DFT results

Compound  System  Method  Remark  pre-reaction IR intensity summed over their stretching modes, with the field perpendicular to the surface [km/mol]
Si(111), with one H on each top Si atom  cell's unreacted Si-H bonds (4, held in place) around the step Si-H* + SiMe3(NMe2) → Si-SiMe3* + HNMe2, 1.2 nm² cell  PBEsol Born charges  not checked against measurements; rough, from few k-points  46